Simulation summary

Task: estimate the optB86b-vdW result for monoclinic Bi$_{2}$Te$_{2}$Se [#8].
Answer: formation energy -0.26 eV per atom
When Bi2Te2Se (R-3m) is measured, the formation enthalpy is -112 kJ/mol.

Q: What does PBEsol give for the (100) surface of Mg2HfO4 [C2/m] (21.1 Å film)?
A: The electron affinity is 2.44 eV.

Q: What does r²SCAN give for orthorhombic Y$_{3}$LaSi$_{4}$ [#38]?
A: The mean distance from Y to its 6 nearest neighbours is 3.023 Å.

Q: What does PBEsol give for a neutral Pt-on-Ga antisite defect (Pt$_\text{Ga}$) (5-fold site) in tetragonal Ga$_{3}$ZnPt$_{4}$La$_{2}$ [#115] (30-atom cell, from the pure elements)?
A: The formation energy is 0.53 eV.